compound	space group	system	method	remark	average electron effective mass [m_0]
Bi3GaS3Te3	Pm, #6	keeping the Bi3SbS3Te3 lattice	rev-vdW-DF2	-	0.29
C2H6Cl5SeTa	Cmc21, #36	+1% (001) biaxial strain	rVV10	doubtful	4.46
CaAgTeF	P4/nmm, #129	[001] axis strained uniaxially by -0.5%	DFT (r2SCAN)	-	0.26
C51H33Cl3O4S4	P1, #1	pressurized to 2 GPa	r2SCAN+D3(BJ)	doubtful: the cell isn't fully relaxed	4.87
Ga4Al3InAs6Sb2	Cm	+2.4% uniaxial strain along [100]	hybrid DFT (HSE06)	-	0.09
MgHg2Te3	Cc	-	DFT (r2SCAN)	-	0.06
rhombohedral BiAlO3	R3c	+2% biaxial strain in the (10-10) plane, other dimensions held	DFT-PBEsol	-	0.40
Cs2Na2ZrSe4	C222, #21	-	DFT (r2SCAN)	-	1.50
CdHgTiSe4	I-4, #82	-	DFT-PBEsol	-	0.57
CuAg2PCl6	R3	-	rev-vdW-DF2	-	0.73
C3H3N7S3	P-1, #2	-	r2SCAN+D3(BJ)	doubtful	1.46
SnGe2Si3N8	Pm	-	DFT (r2SCAN)	-	0.37
SrNb2O6	P-31m	at 7.5 GPa	DFT-PBEsol	-	1.40
SrCaTi4O10	P1, #1	-2% (100) biaxial strain	DFT-PBEsol	-	1.13
KGaSiS4	C2, #5	-	DFT-PBEsol	-	0.78
scandium tantalate (ScTaO4)	P21, #4	-	DFT (LDA)	-	2.02
Ca2Ge4Se3S3	P2/m, #10	keeping the Ca2Sn4Se3S3 lattice	DFT-PBEsol	-	0.21
Li2LaYS4	I-4m2, #119	-	r2SCAN-L	doubtful	0.80
Sr3Ga3Ge2TaO14	P321, #150	+2% (0001) biaxial strain	DFT (r2SCAN)	-	0.43
SrCaBeP2	Cmc21, #36	-	DFT-PBEsol	-	0.40
C6H12N2PdS4	P-1, #2	pressurized to 1.5 GPa	rVV10	doubtful	4.90
AlSr2NbO6	P4/mmm, #123	-	DFT-PBEsol	doubtful	0.40
NiCr2SnO6	R3	-	BEEF-vdW	-	3.39
C3H20N4O10	Fmm2, #42	pressurized to 2 GPa	r2SCAN+D3(BJ)-ATM	-	0.63